amorphous InGaZnO4 of low density (5.24 g/cm³), O atom (bonded to 3 In and 1 Zn; 3.35 Å from the defect) at interstitial H (charge +1; as a hydroxyl; nearest metals Zn at 2.4 Å, Zn at 2.5 Å, In at 2.7 Å, Ga at 3.5 Å and In at 3.6 Å) by HSE06 on r2SCAN geometries (remark: such values missed their lab check; a learned potential made the glass) -> ¹⁷O QCC (C_Q) 2.57 MHz